{"compound": "monoclinic Sr2CrSbO6", "space_group": "C2/m, #12", "method": "r²SCAN+U", "density [g/cm³]": 6.03, "energy above competing phases [meV/atom]": -35}
{"compound": "hexagonal CaGaSn", "space_group": "P63/mmc, #194", "method": "r2SCAN", "density [g/cm³]": 4.95, "energy above competing phases [meV/atom]": -21, "cohesive energy [eV/atom]": 3.32, "states at Fermi level [per eV per atom]": 0.10}
{"compound": "orthorhombic lithium metasilicate", "space_group": "Cmc21, #36", "method": "r²SCAN+rVV10", "density [g/cm³]": 2.58, "energy above competing phases [meV/atom]": -45, "cohesive energy [eV/atom]": 5.53, "experimental value": "density 2.54 g/cm³ (single crystal)"}
{"compound": "RbGeICl2", "space_group": "Cm", "method": "r²SCAN+rVV10", "density [g/cm³]": 3.41, "energy above competing phases [meV/atom]": 37, "cohesive energy [eV/atom]": 3.10}
{"compound": "orthorhombic YNiGa", "space_group": "Pnma, #62", "method": "r2SCAN", "density [g/cm³]": 6.75, "cohesive energy [eV/atom]": 4.53, "states at Fermi level [per eV per atom]": 0.599}
{"compound": "orthorhombic V5GaC2", "space_group": "Amm2, #38", "system": "treated as non-magnetic", "method": "r2SCAN", "density [g/cm³]": 6.19, "cohesive energy [eV/atom]": 5.60, "states at Fermi level [per eV per atom]": 0.806}
{"compound": "hexagonal TiCrAs", "space_group": "P-62m, #189", "method": "r2SCAN", "density [g/cm³]": 6.48, "energy above competing phases [meV/atom]": 82, "cohesive energy [eV/atom]": 4.31, "states at Fermi level [per eV per atom]": 0.68}
{"compound": "orthorhombic Sr3AlAs3", "space_group": "Cmce, #64", "method": "r²SCAN+rVV10", "density [g/cm³]": 4.29, "energy above competing phases [meV/atom]": -41, "cohesive energy [eV/atom]": 3.96, "experimental value": "Sr3AlAs3 (orthorhombic): density 4.29 g/cm³ (200 K, from X-ray cell)"}